Simulation summary

a Ge vacancy near the interface of HfO2/SiO2 on Si0.75Ge0.25(001) strained to Si, 3.1 Å into the Si0.75Ge0.25 from interface 4, the lower (001) face of Si0.75Ge0.25 against SiO2, at a site bonded to 2 Ge + 2 Si
functional: r2SCAN
remark: one site in one model; shallow levels aren't counted
stable charge state at the VBM of Si$_{0.75}$Ge$_{0.25}$: 0.00 e
stable charge state for the Fermi level at the Si$_{0.75}$Ge$_{0.25}$ conduction band minimum: -2 e

near-interface V_Si in a SiO$_2$/Si$_{0.75}$Ge$_{0.25}$(110) stack (Si$_{0.75}$Ge$_{0.25}$ strained to Si), located in Si$_{0.75}$Ge$_{0.25}$, interface 1 at a distance of 2.9 Å
functional: HSE06
remark: one site in one model; shallow levels aren't counted; includes a wider rearrangement of the stack; its rebonding leaves an atom further out short of a bond
stable charge state at the VBM of Si$_{0.75}$Ge$_{0.25}$: 0.00 e
stable charge state for the Fermi level at the Si$_{0.75}$Ge$_{0.25}$ conduction band minimum: -2 e

W on Si's site near the interface of pseudomorphic Si0.75Ge0.25 on Si(001), 2.1 Å into the Si0.75Ge0.25 from interface 1, at a site bonded to 4 Si
functional: HSE06
remark: one site in one model; shallow levels aren't counted
stable charge state at the VBM of Si$_{0.75}$Ge$_{0.25}$: 0.00 e
stable charge state for the Fermi level at the Si$_{0.75}$Ge$_{0.25}$ conduction band minimum: -1 e